[PBEsol] CoNi in P-6m2, #187: DOS near EF (about ±0.4 eV) = 1.131 states/eV per atom, spin polarization near EF = -68.68 %, maximum spin magnetic moment on a single atom = 1.633 μB, orbital contribution to the magnetic moment of the most magnetic element = 0.063 μB [experiment: CoNi (Fm-3m): ordered moment 1.8 μB (for Co, neutron diffraction)]
[PBEsol] NbVCu2Ge4 in P4mm, #99, Ta-for-vanadium substitution (Ta_{V}), on 1 of 4 sublattice sites: DOS near EF (about ±0.4 eV) = 0.311 states/eV per atom
[r²SCAN+SOC] Ta2Ti2Cu3 in P3m1, #156: DOS near EF (about ±0.4 eV) = 0.995 states/eV per atom, Ta4Cu3–Ti4Cu3 mixing energy (P6/mmm endmembers as reference) = -3.221 meV per atom
[r²SCAN+SOC] IrAl3 in P63/mmc, #194, Mo-for-Ir substitution (Mo_{Ir}), 25% Mo substitution: DOS near EF (about ±0.4 eV) = 0.233 states/eV per atom
[HISS] Mg12In3Ga in P4/mmm, #123, neutral antisite In on the Mg sublattice (In_{Mg}) (site 5 of 5), 32 atoms per supercell: DOS near EF (about ±0.4 eV) = 0.337 states/eV per atom
[HISS] YbBi2O4I in P4/mmm, #123: DOS near EF (about ±0.4 eV) = 0.432 states/eV per atom
[r2SCAN] Ag2RhCl6 in R-3, #148, neutral Ag-site vacancy (V_{Ag}), 36 atoms per supercell: DOS near EF (about ±0.4 eV) = 0.717 states/eV per atom
[HISS] SrCu2O3 in Cmmm, #65, C-for-O substitution (C_{O}) (6-fold site), 5.56% C substitution (remark: doubtful: the cell isn't fully relaxed): DOS near EF (about ±0.4 eV) = 0.187 states/eV per atom
[HSE12s] YPdZn4 in F-43m, #216, Cu-for-Pd substitution (Cu_{Pd}), on 1 of 4 sublattice sites: DOS near EF (about ±0.4 eV) = 0.423 states/eV per atom
[AM05] La2Zn4Ge2CN in C2/m, #12: DOS near EF (about ±0.4 eV) = 0.269 states/eV per atom, LaZn2GeN–LaZn2GeC mixing energy (Cmcm endmembers as reference) = -5.080 meV per atom
[PBEsol] TiV2 in Fd-3m, #227: DOS near EF (about ±0.4 eV) = 2.153 states/eV per atom
[HSE06] ZrV7C4S4 in P-3m1, #164, middle pair: DOS near EF (about ±0.4 eV) = 0.347 states/eV per atom
[PBEsol] Ta6CoSn2 in P31m, #157: DOS near EF (about ±0.4 eV) = 0.662 states/eV per atom
[BEEF-vdW] Co4Si3Ge in Cm, #8: DOS near EF (about ±0.4 eV) = 0.616 states/eV per atom, CoGe–CoSi mixing energy (C2/m endmembers as reference) = 10.33 meV per atom
[PBEsol] W4Mo2C3 in Cm: DOS near EF (about ±0.4 eV) = 0.572 states/eV per atom
[r²SCAN+SOC] NbPdGe in Pnma, #62: DOS near EF (about ±0.4 eV) = 0.543 states/eV per atom